At the r²SCAN+D4 level, rhombohedral Ba2MgAlBO6 in R3m (remark: doubtful: the cell and its end members may not have kept one structure) shows a mixing energy relative to Ba2MgB2O6 and Ba2MgAl2O6 in the R-3m structure of 15.32 meV per atom.
At the mBJ level, orthorhombic Al2NP in Pmc2_1 (-2% biaxial strain parallel to (010)) shows a calculated band gap of 1.29 eV.
According to hybrid DFT (HSE06), cubic NbRhBi in F-43m has a net magnetization of 0.33 μB per atom.
According to hybrid DFT (HSE06), HfAuGa in F-43m (+3% biaxial strain in the (001) plane) has a calculated min. direct gap of 1.068 eV.